When β-Si<sub>3</sub>N<sub>4</sub>(0001) with 6.0 OH per nm² and 6.0 NH per nm², after exchanging 0.7 OH per nm² for Cl (1.50 nm^2 surface supercell) is calculated with r2SCAN+rVV10 (remark: the starting surface has a lower form), the shift of the vacuum level from the unmodified surface (against the potential deep in the slab) is -0.05 eV.

When initially bare Si0.5Ge0.5(100), with buckled dimers (p(2×2)), after adsorbing 4.9 HF per nm² (1.23 nm^2 surface supercell) is calculated with r2SCAN+rVV10 (remark: a rebuilt layer, which a real surface needn't reach; one random arrangement of the alloy; this method missed its lab check on level shifts), the shift of the vacuum level from the unmodified surface (against the potential deep in the slab) is 0.41 eV.

We ran r2SCAN+rVV10 on the H-terminated Si(111) surface, one H atop each top Si atom, after I substitution of 7.8 H nm⁻² (1.15 nm^2 surface supercell) (remark: this method missed its lab check on level shifts) and found that its shift of the vacuum level from the unmodified surface (against the potential deep in the slab) is 0.34 eV.

When restructured clean m-HfO<sub>2</sub>(001) after adsorption of 0.9 HBr molecules per nm² (1.05 nm^2 surface supercell) is calculated with RPBE//r2SCAN+rVV10, the shift of the vacuum level from the unmodified surface (against the potential deep in the slab) is -0.26 eV.

When a rearranged variant of OH/a-InGaZnO<sub>4</sub> after 3.4 Cl-for-OH substitutions per nm² (1.16 nm^2 surface supercell) is calculated with RPBE//r2SCAN+rVV10 (remark: a rebuilt layer, which a real surface needn't reach; one patch of a glass that a learned potential made), the shift of the vacuum level from the unmodified surface (against the potential deep in the slab) is 0.77 eV.

We ran rev-vdW-DF2//r2SCAN+rVV10 on OH-terminated amorphous SiO<sub>2</sub> (restructured, HF uptake of 5.5 molecules nm⁻²) (1.45 nm^2 surface supercell) (remark: a rebuilt layer, which a real surface needn't reach; one patch of a glass that a learned potential made) and found that its shift of the vacuum level from the unmodified surface (against the potential deep in the slab) is 0.51 eV.

We ran HSE06//r2SCAN+rVV10 on hydroxylated monoclinic ZrO2(-111), with 4.5 bridging OH per nm², after adsorbing 0.8 HF per nm² (1.33 nm² cell) (remark: a rebuilt layer, which a real surface needn't reach) and found that its shift of the vacuum level from the unmodified surface (against the potential deep in the slab) is 0.12 eV.

When MgO(100), starting from the clean surface, with 2.8 O per nm² each exchanged for 2 Cl (1.41 nm^2 surface supercell) is calculated with HSE06//r2SCAN+rVV10 (remark: a rebuilt layer, which a real surface needn't reach), the shift of the vacuum level from the unmodified surface (against the potential deep in the slab) is 2.44 eV.